Computed values

formula & case & method & remark & C_Q(¹⁷O) [MHz] & quadrupolar asymmetry parameter ηQ \\
\hline
amorphous InGaZnO4 with a low mass density of 4.75 g cm⁻³ & O atom (bonded to 2 Ga and 1 Zn at 1.83 to 1.92 Å), non-defective cell, melt-quench realization 5 & DFT (r2SCAN) & such values missed their lab check; a learned potential made the glass & 5.45 & 0.40 \\